Computed values

RPBE//r²SCAN+rVV10 run on OH-terminated β-Ga₂O₃(010) with 5.8 terminal OH/nm² plus 5.8 bridging OH/nm², reaction O-Sn(NMe2)3* + H2O → O-Sn(NMe2)2(OH)* + HNMe2 (co-reactant's ligand exchange; following O-H* + Sn(NMe2)4 → O-Sn(NMe2)3* + HNMe2; the grafted Sn is bonded to one O and one OH of the surface), 1.37 nm² supercell (remark: r2SCAN+rVV10 missed its lab check on barriers; a higher saddle may lie on the way; the reference surface relaxed to a lower form; the saddle may be that of another motion) finished: forward reaction barrier from the adsorbed state = 1.27 eV, apparent barrier referenced to separated reactants = 0.99 eV, Ea,rev (from adsorbed products) = 0.70 eV
RPBE//r²SCAN+rVV10 run on pristine Pt(111) surface, reaction SiH2Cl* → SiH2* + Cl* (further dissociation; following SiH2Cl2 → SiH2Cl* + Cl*; the grafted Si is bonded to one Pt of the surface), 1.07 nm² supercell (remark: not checked against measurements; its electronic state is in doubt) finished: barrier height = 0.54 eV, Ea,rev = 0.34 eV
r²SCAN+rVV10 run on ZnF₂(110) with a single extra ZnF₂ formula unit, ligand transfer F* + AlCl(CH3)2 → CH3* + AlFCl(CH3), which hands CH3 to the added Zn atom (originally bonded to 5 F), 1.65 nm² supercell (remark: this method missed its lab check on barriers; a higher saddle may lie on the way; a surface atom is also pulled from its site) finished: intrinsic barrier from the adsorbed state = 0.42 eV, energy of the TS referenced to the separated reactants = -2.00 eV, reverse activation barrier relative to the adsorbed products = 0.76 eV
RPBE//r²SCAN+rVV10 run on (0001) surface of α-Al₂O₃, hydroxylated with 15.3 bridging OH per nm², reaction O-H* + O-Al(iBu)2* → (O)2Al(iBu)* + isobutane (later ligand exchange; following O-H* + Al(iBu)3 → O-Al(iBu)2* + isobutane; the grafted Al is bonded to one O and one OH of the surface), cell area 1.37 nm² (remark: r2SCAN+rVV10 missed its lab check on barriers) finished: activation energy Ea = 0.74 eV, activation barrier for the reverse reaction, starting from the adsorbed products = 1.34 eV
r²SCAN+rVV10 run on bare monoclinic HfO2(-111), reaction SiMe3(NHSiMe3) → SiMe3* + NHSiMe3* (dissociative adsorption), 1.31 nm² cell (remark: this method missed its lab check on barriers) finished: barrier height ΔE‡ referenced to the adsorbed reactant state = 0.45 eV, E(TS) − E(separated reactants) = -1.10 eV, Ea,rev = 1.19 eV, overall barrier Eb (biggest climb from any state to a downstream state in the energy diagram) = 0.45 eV
RPBE//r²SCAN+rVV10 run on hydroxylated bixbyite In₂O₃(111), OH_br density = 3.4 nm⁻² (br = bridging), reaction OH* + NH3 → NH2* + H2O (surface group's replacement), 1.78 nm² supercell (remark: not checked against measurements; the barrier may be largely the molecule's release from another site) finished: forward reaction barrier from the adsorbed state = 0.98 eV, apparent barrier referenced to separated reactants = 0.47 eV, Ea,rev (from adsorbed products) = 0.56 eV, maximum uphill energy along the full pathway through desorption, from any state to any later one = 0.98 eV
HSE06-D3(BJ)//r²SCAN+rVV10 run on NH₂/NH-terminated β-Si₃N₄(0001) (6.0 NH₂/nm², 6.0 NH/nm²), etch step (*N)2(*NH)SiBr + HF(g) → (*N)2(*NH)SiF + HBr(g) (HF replacing Br), cell area 1.50 nm² (remark: r2SCAN+rVV10 missed its lab check on barriers) finished: ΔE‡ relative to the adsorbed reactants = 1.68 eV
RPBE//r²SCAN+rVV10 run on otherwise hydrogen-covered germanium (001)-(2×1) surface, reaction SiH2Cl2(g) → SiHCl2* + H* (dissociative adsorption; SiHCl2 goes to the Sn atom and H to the Ge atom) at the two atoms of one dimer (bare Ge and bare Sn), 2.56 nm² supercell (remark: r2SCAN+rVV10 missed its lab check on barriers; one fragment hasn't reached its own site; the saddle may be that of another motion) finished: activation energy referenced to an intermediate = 0.67 eV, apparent barrier referenced to separated reactants = 0.80 eV, max(Ej − Ei) over all states i and later states j of the reaction path = 0.80 eV
HSE06-D3(BJ)//r²SCAN+rVV10 with a ωB97M-V cluster correction run on (101)-oriented alpha-cristobalite SiO₂ with a silanol number of 4.9 OH/nm2 (all single silanols), reaction O-Ta(NMe2)4* + H2O2 → O-Ta(NMe2)3(OOH)* + HNMe2 (co-reactant's ligand exchange; following O-H* + Ta(NMe2)5 → O-Ta(NMe2)4* + HNMe2; the grafted Ta is bonded to one O of the surface), cell area 1.63 nm² (remark: r2SCAN+rVV10 missed its lab check on barriers; a lower path may exist) finished: barrier height ΔE‡ referenced to the adsorbed reactant state = 0.43 eV, E(TS) − E(separated reactants) = -0.29 eV, activation barrier for the reverse reaction, starting from the adsorbed products = 1.44 eV, maximum rise in energy from any state to a later one on the full reaction and desorption profile = 1.27 eV
r²SCAN+rVV10 run on Ta(110) bearing 4.9 terrace Cl per nm², etch step *TaOCl + *Cl → TaOCl2(g) (the Ta is an adatom, and takes Cl from the terrace), 1.23 nm² supercell (remark: not checked against measurements) finished: activation energy barrier = 0.49 eV, reverse barrier height referenced to an intermediate = 0.26 eV
HSE06-D3(BJ)//r²SCAN+rVV10 run on ScF₃(100) surface at a six-coordinate site, ligand transfer F* + AlCl(CH3)2 → CH3* + AlFCl(CH3), which hands CH3 to a top Sc atom (originally bonded to 6 F), 1.62 nm² supercell (remark: r2SCAN+rVV10 missed its lab check on barriers; a higher saddle may lie on the way) finished: activation energy from the initial state = 0.70 eV, energy of the TS referenced to the separated reactants = -1.53 eV, reverse barrier (from the adsorbed state) = 0.63 eV
ωB97M-V//r²SCAN+rVV10 with a CCSD(T) cluster correction run on 4H-SiC(0001) with H on all other sites, reaction H(g) + NH2* → NH* + H2(g) (abstraction by a radical) at a surface Si atom, H* on an Si next to the site, 0.98 nm² cell (remark: r2SCAN+rVV10 missed its lab check on barriers) finished: forward reaction barrier from the adsorbed state = 0.83 eV, apparent barrier referenced to separated reactants = 0.84 eV, Ea,rev (from adsorbed products) = 0.46 eV, maximum uphill energy along the full pathway through desorption, from any state to any later one = 0.84 eV
HSE06-D3(BJ)//r²SCAN+rVV10 run on (-111) crystal plane of beta-phase ZrF₄, as a surface, ligand transfer F* + SnCl4 → Cl* + SnFCl3, which hands Cl to a top Zr atom (originally bonded to 6 F), 1.80 nm² supercell (remark: r2SCAN+rVV10 missed its lab check on barriers; a lower path may exist; the saddle may be that of another motion) finished: intrinsic barrier from the adsorbed state = 0.75 eV, energy of the TS referenced to the separated reactants = 0.11 eV, reverse activation barrier relative to the adsorbed products = 0.28 eV, effective activation energy Ea,eff (largest uphill climb from any state to a later one, desorption included) = 1.27 eV
HSE06-D3(BJ)//r²SCAN+rVV10 run on hydrogen-terminated silicon (110) with one Si-H bond per top-layer atom, etch step (*Si)Si(OH)3 + H2O(g) + H2O(g) → *SiH + H2O(g) + Si(OH)4(g) (H2O breaking the last Si-Si back bond, with a second H2O as the proton's relay; once the site has reacted with 2 H2O), cell area 1.25 nm² (remark: r2SCAN+rVV10 missed its lab check on barriers; a lower path may exist; in some methods the barrier is that of a needless saddle; the relay never takes the proton) finished: ΔE‡ relative to the adsorbed reactants = 1.33 eV, ΔE‡ measured from the separated reactants = 0.34 eV, largest forward energy span between any two states of the reaction profile, including desorption = 1.33 eV
HSE06-D3(BJ)//r²SCAN+rVV10 run on clean (110) facet of GaAs, etch step COF2(g) → COF (on 1 As) + F (on 1 Ga) (COF2 breaking its C-F bond), cell area 1.35 nm² (remark: not checked against measurements; the path starts from an adduct; the saddle covers only a later part of the step) finished: ΔE‡ relative to the adsorbed reactants = 0.39 eV, ΔE‡ measured from the separated reactants = -0.05 eV, overall forward barrier (maximum energy rise between any two states in reaction order) = 0.39 eV
rev-vdW-DF2//r²SCAN+rVV10 run on H-terminated InN(0001), reaction B(C2H5)3(g) + H* → B(C2H5)2* + C2H6(g) (exchange with a surface group; the molecule's C atom bonds to the surface group's H atom, and the rest of the molecule stays on the surface) at a surface In atom, fractional H surface coverage 0.75, slab supercell with 1.30 nm² surface area per side (remark: not checked against measurements) finished: forward reaction barrier from the adsorbed state = 0.82 eV, apparent barrier referenced to separated reactants = 0.23 eV, Ea,rev (from adsorbed products) = 0.63 eV, maximum uphill energy along the full pathway through desorption, from any state to any later one = 0.82 eV
HSE06-D3(BJ)//r²SCAN+rVV10 run on bare monoclinic WO3(001), reaction H2 → H* + H* (dissociative adsorption), 1.08 nm² cell (remark: r2SCAN+rVV10 missed its lab check on barriers) finished: forward reaction barrier from the adsorbed state = 1.18 eV, apparent barrier referenced to separated reactants = 1.00 eV, Ea,rev = -0.04 eV, max(Ej − Ei) over all states i and later states j of the reaction path = 1.22 eV
RPBE//r²SCAN+rVV10 run on Ge(001)-(2×1)-H surface, reaction Si3H8(g) + H* → Si2H5* + SiH4(g) (exchange with a surface group; the molecule's Si atom gives one of its own H atoms to the leaving group, and takes the surface's) at a surface Ge atom, 2.56 nm² supercell (remark: not checked against measurements) finished: forward reaction barrier from the adsorbed state = 1.52 eV, apparent barrier referenced to separated reactants = 1.94 eV, Ea,rev (from adsorbed products) = 1.86 eV, maximum uphill energy along the full pathway through desorption, from any state to any later one = 1.94 eV
r²SCAN+rVV10 run on clean (0001) surface of AlN with aluminum adatoms in a 2×2 pattern, reaction AsH3(g) → AsH2* + H* (dissociative adsorption; AsH2 goes to the Al rest atom and H to the Al adatom) at an adatom and the nearest rest atom (bare Al and bare Al), cell area 1.00 nm² (remark: this method missed its lab check on barriers; one fragment hasn't reached its own site) finished: barrier height ΔE‡ referenced to the adsorbed reactant state = 0.51 eV, E(TS) − E(separated reactants) = -0.65 eV
rev-vdW-DF2//r²SCAN+rVV10 run on clean (110) facet of GaSb, etch step CH3F(g) → CH3 (on 1 Sb) + F (on 1 Ga) (CH3F breaking its C-F bond), cell area 1.58 nm² (remark: not checked against measurements) finished: ΔE‡ relative to the adsorbed reactants = 0.56 eV, ΔE‡ measured from the separated reactants = 0.26 eV, Ea,rev = 1.51 eV, overall forward barrier (maximum energy rise between any two states in reaction order) = 0.56 eV
PBE0-D3(BJ) on r²SCAN+rVV10 geometries run on ZnSnO₃ (amorphous), reaction Zn-O + H2 → Zn-H + H-O of one molecule with one Zn-O bond, one representative bond of length 1.99 Å between the attacked Zn (bound to 4 O) and the departing O (bound to 4 Zn, at 90°, 109° and 113° to the bond) (remark: barely checked against measurements; a learned potential made the glass; other bonds change too; probably about 0.2 eV too low, to judge by coupled cluster on molecules; the search is unsure in glasses with a metal; reducing the cations instead may be far more favourable; includes the molecule's move from another atom, where it may react more easily; a higher saddle may lie on the way) finished: activation energy Ea from the lowest-energy pre-reaction state at the bond = 0.70 eV
rev-vdW-DF2//r²SCAN+rVV10 run on fluorinated monoclinic ZrO2(-111), with 18.0 F per nm², ligand transfer F* + Si(CH3)3(NMe2) → NMe2* + SiF(CH3)3, which hands NMe2 to a top Zr atom (originally bonded to 5 F and 3 O), 1.33 nm² cell (remark: r2SCAN+rVV10 missed its lab check on barriers; a lower path may exist; the starting site has a lower form; the surface is metastable, as it has a lower form) finished: intrinsic barrier from the adsorbed state = 1.12 eV, energy of the TS referenced to the separated reactants = 0.61 eV, reverse activation barrier relative to the adsorbed products = 0.94 eV, effective activation energy Ea,eff (largest uphill climb from any state to a later one, desorption included) = 1.12 eV
HSE06-D3(BJ)//r²SCAN+rVV10 run on GaF₃(01-12) with a single extra GaF₃ formula unit, ligand transfer F* + HCl → Cl* + HF, which hands Cl to the added Ga atom (originally bonded to 6 F), 2.01 nm² supercell (remark: r2SCAN+rVV10 missed its lab check on barriers; a barrierless path may exist; a surface atom is also pulled from its site; the saddle may be that of another motion) finished: intrinsic barrier from the adsorbed state = 0.46 eV, energy of the TS referenced to the separated reactants = 0.18 eV, reverse activation barrier relative to the adsorbed products = 1.61 eV
r²SCAN on r²SCAN+rVV10 geometries run on LaAlO₃ (amorphous), reaction Al-O + NH3 → Al-NH2 + H-O of one molecule with one Al-O bond, for the bond with the lowest-lying transition state identified (remark: barely checked against measurements; a learned potential made the glass; probably about 0.2 eV too low, to judge by coupled cluster on molecules; the search is unsure in glasses with a metal) finished: activation energy Ea from the lowest-energy pre-reaction state at the bond = 0.87 eV
r²SCAN+rVV10 run on clean InAs (110), reaction H2O(g) → OH* + H* (dissociative adsorption; OH goes to the In atom and H to the As atom) at two bonded surface atoms (bare In and bare As), 1.57 nm² supercell (remark: this method missed its lab check on barriers) finished: forward reaction barrier from the adsorbed state = 1.59 eV, apparent barrier referenced to separated reactants = 0.71 eV, Ea,rev = 0.51 eV
HSE06-D3(BJ)//r²SCAN+rVV10 run on clean Si0.5Ge0.5(001)-2×1, strained to the lattice of Si (−2.0%), reaction S (adatom) + Si (top layer) → S (top layer) + Si (adatom) (an adatom's exchange into the top layer), 2.36 nm² cell (remark: not checked against measurements; its electronic state is in doubt; one random arrangement of the alloy) finished: Ea,fwd, largest local-minimum-to-saddle rise = 1.73 eV, reverse activation barrier, largest minimum-to-saddle rise = 1.19 eV
rev-vdW-DF2 on r²SCAN+rVV10 geometries run on Hf₂Si₂O₅N₂ (amorphous), reaction Si-N + HBr → Si-Br + H-N of one molecule with one Si-N bond, at one 1.75 Å bond picked for a low transition state and as typical, with the attacked Si bonded to 2 O and 2 N, and the leaving N to 3 Si at angles of 110° and 120° to the bond (remark: barely checked against measurements; a learned potential made the glass; other bonds change too; probably about 0.2 eV too low, to judge by coupled cluster on molecules; the search is unsure in glasses with a metal; includes the molecule's move from another atom, where it may react more easily; the attacked bond doesn't fully break; a higher saddle may lie on the way) finished: activation energy Ea from the lowest-energy pre-reaction state at the bond = 0.38 eV
rev-vdW-DF2//r²SCAN+rVV10 run on Si0.5Ge0.5(100), with OH on each dimer's Si and H on its Ge, on alternate sides of the row, reaction O-H* + Si2Cl6 → O-Si(SiCl3)Cl2* + HCl (first ligand exchange; SiCl3 = trichlorosilyl), 1.22 nm² cell (remark: r2SCAN+rVV10 missed its lab check on barriers; one random arrangement of the alloy) finished: forward reaction barrier from the adsorbed state = 0.56 eV, apparent barrier referenced to separated reactants = 0.06 eV, Ea,rev (from adsorbed products) = 0.86 eV, maximum uphill energy along the full pathway through desorption, from any state to any later one = 0.56 eV
r²SCAN+rVV10 run on otherwise clean InP(110) surface, reaction AsH2* → AsH* + H* (decomposition of an adsorbed fragment; the group's H moves to a surface P atom that is three or more bonds from its site) at two bonded surface atoms (In-AsH2 and P-H), 1.47 nm² supercell (remark: this method missed its lab check on barriers) finished: barrier height = 1.15 eV, Ea,rev = 0.57 eV
r²SCAN+rVV10 run on pristine Al(111) surface, reaction TaCl5 → TaCl4* + Cl* (dissociative adsorption), 1.10 nm² supercell (remark: this method missed its lab check on barriers) finished: forward reaction barrier from the adsorbed state = 0.09 eV, apparent barrier referenced to separated reactants = -1.21 eV, Ea,rev = 0.42 eV, max(Ej − Ei) over all states i and later states j of the reaction path = 0.09 eV
RPBE//r²SCAN+rVV10 run on (100) facet of LiF, ligand transfer F* + SOCl2 → Cl* + SOFCl, which hands Cl to a top Li atom (originally bonded to 5 F), 1.18 nm² supercell (remark: r2SCAN+rVV10 missed its lab check on barriers; a lower path may exist) finished: intrinsic barrier from the adsorbed state = 1.10 eV, energy of the TS referenced to the separated reactants = 1.31 eV, reverse activation barrier relative to the adsorbed products = 0.71 eV, effective activation energy Ea,eff (largest uphill climb from any state to a later one, desorption included) = 1.31 eV
r²SCAN+rVV10 run on pristine Cu(111) surface, reaction TaCl5 → TaCl4* + Cl* (dissociative adsorption), 0.88 nm² supercell (remark: this method missed its lab check on barriers) finished: forward reaction barrier from the adsorbed state = 0.20 eV, apparent barrier referenced to separated reactants = -1.41 eV, Ea,rev = 0.42 eV, max(Ej − Ei) over all states i and later states j of the reaction path = 0.20 eV